DFT results

formula & symmetry & case & method & result \\
\hline
Mo4SSe7 & #156 & biaxially strained by -0.5% in the (0001) plane & PBE+D3(BJ) & hole effective mass (harmonic mean over directions) 1.144 m₀; total energy per atom referenced to zero strain 0.847 meV per atom; half-trace of the in-plane stress tensor (compression negative) -1.171 GPa \\
Zn2SSe & R3m & - & DFT (PBEsol) & hole effective mass (harmonic mean over directions) 0.277 m₀ \\
rock salt CaSe & #225 & - & r2SCAN meta-GGA & hole effective mass (harmonic mean over directions) 0.431 m₀ \\
Cs2SnPbCl3Br3 & Pm & at 1.5 GPa & DFT (PBE) & hole effective mass (harmonic mean over directions) 0.186 m₀ \\